Crystal, System, Functional, Remark, 70 eV total electron ionisation (EI) cross-section [Å²], 100 eV total electron ionisation (EI) cross-section [Å²], 200 eV total electron ionisation (EI) cross-section [Å²], 500 eV total electron ionisation (EI) cross-section [Å²], 1000 eV total electron ionisation (EI) cross-section [Å²]
gaseous H2NCH2CH2NH2, name: ethylenediamine, binary-encounter-Bethe (BEB) theory on G0W0 levels//ωB97X-D3(BJ), not checked against measurements, 11.4, 11.2, 8.93, 5.26, 3.19
gaseous MgH(OMe), name: hydrido(methoxo)magnesium, binary-encounter-Bethe (BEB) theory on Hartree-Fock orbitals with an ωB97M-V threshold, not checked against measurements, 8.13, 7.79, 6.08, 3.54, 2.14
gaseous ZnF(acac), name: (acetylacetonato)fluorozinc, binary-encounter-Bethe (BEB) theory on G0W0 levels//ωB97X-D3(BJ), not checked against measurements, 17.8, 18.2, 15.8, 10.2, 6.45
gaseous GeCl3(StBu), name: (tert-butanethiolato)trichlorogermane, binary-encounter-Bethe (BEB) theory on G0W0 levels//ωB97X-D3(BJ), not checked against measurements, 28.3, 27.0, 20.8, 11.9, 7.11